DFT results

PBEsol gives the (100) surface of AgIBr2 (C2/m) (14.7 Å film) an electron affinity of 5.17 eV.
LDA predicts that the (1 0 0) surface of ordered BeSn0.5Si0.5P2 (#82) (10.5 Å thin film) has an electron affinity of 4.92 eV.
HSE06 gives the (1 0 0) surface of ordered Ga0.5Al0.5P (#12) (6.4 Å thin film) an electron affinity of 2.90 eV.
PBEsol gives the (11-20) surface of LiTl2GaF6 (#164) (8.8 Å thin film) an electron affinity of 2.48 eV.
TASK predicts that the (0 1 0) surface of Ga3PAs2 (#9) (11.8 Å thin film) has an electron affinity of 3.56 eV.
WC gives the (100) surface of Cd5HgTe6 (C2) (20.7 Å film) an electron affinity of 4.22 eV.
PBE0@PBE predicts that the (1 0 0) surface of lithium carbodiimide (#139) (5.5 Å thin film) has an electron affinity of 0.97 eV.
HSE06 gives the (1 0 0) surface of ordered Mg0.2Hg0.4Zn0.4Te (#44) (8.9 Å thin film) an electron affinity of 3.83 eV.
PBEsol predicts that the (10-10) surface of ScAg2InO4 (P-3m1) (8.4 Å film) has an electron affinity of 4.63 eV.
r²SCAN predicts that the (1 0 0) surface of vanadium dioxide (#2) (9.2 Å thin film) has an electron affinity of 6.01 eV.
HISS gives the (0 1 0) surface of Pb5HgTe6 (#12) (13.5 Å thin film) an electron affinity of 3.59 eV.
r²SCAN gives the (0 1 0) surface of wurtzite-stannite Li2CdGeS4 (13.6 Å thin film) an electron affinity of 3.32 eV.
r²SCAN gives the (100) surface of TlCuBiCl6 (C2) (10.4 Å film) an electron affinity of 6.35 eV.
rev-vdW-DF2 gives an ultrathin sheet of ordered In0.875Ga0.125Se (#160) (1-layer-thick film) (remark: doubtful) an electron affinity of 4.65 eV.
PBEsol gives the (11-20) surface of Ga4AlN2P3 (#160) (7.2 Å thin film) an electron affinity of 4.32 eV.
PBEsol gives the (11-20) surface of ordered In0.5Al0.5Te (#160) (10.1 Å thin film) an electron affinity of 4.37 eV.
PBEsol+D3 predicts that an ultrathin sheet of alpha-magnesium dichloride (#166) (2 monolayers) has an electron affinity of 2.27 eV.
r²SCAN gives an ultrathin sheet of Bi2In2Sb2Te9 an electron affinity of 4.74 eV.
r²SCAN predicts that the (0 1 0) surface of thallium trifluoride (#62) (7.1 Å thin film) has an electron affinity of 7.49 eV.
HSE06 gives a (110) surface slab of Cs2TlMnCl6 (around 8 Å in thickness, indices relative to the ordered structure's axes, outermost Cl exchanged for Br) (remark: doubtful) an electron affinity of 5.63 eV.
r²SCAN gives the (1 0 0) surface of Cs2SbOF5 (#107) (9.5 Å thin film) an electron affinity of 2.43 eV.
MS0 gives the (0 1 0) surface of Mg2CdS2Se (#36) (7.1 Å thin film) an electron affinity of 3.29 eV.
PBEsol predicts that a neutral Pt-on-S antisite in a sheet of platinum(IV) sulfide (36-atom simulation cell) (remark: doubtful) has an electron affinity of 4.46 eV.
v2-sregTM gives the (11-20) surface of ordered In0.2Ga0.8P0.2Sb0.8 (#160) (8.6 Å thin film) an electron affinity of 4.02 eV.
vdW-DF-cx gives a sheet of YI3 an electron affinity of 3.48 eV.
PBEsol gives the (1 0 0) surface of barite-type potassium fluoroborate (4.3 Å thin film) an electron affinity of 1.24 eV.
HSE06 gives the (0 1 0) surface of Cs2BaCd2O4 (#12) (5.9 Å thin film) an electron affinity of 1.47 eV.
PBEsol predicts that the (110) surface of Sr3PbTe4 (P4/mmm) (6.6 Å film) has an electron affinity of 2.85 eV.
HISS+SOC predicts that the (10-10) surface of Pb5CdS6 (#164) (10.7 Å thin film) has an electron affinity of 4.17 eV.
PBEsol gives the (0 0 1) surface of Ba2NbN3 (#15) (13.1 Å thin film) an electron affinity of 1.88 eV.
PBEsol predicts that a (010) film of KLi2Sb (about 14 Å thick (on the ordered crystal's own axes), with Na for the outermost Li) has an electron affinity of 1.56 eV.
rVV10 predicts that an ultrathin sheet of silicon phosphide (#160) (1-layer-thick film) has an electron affinity of 4.50 eV.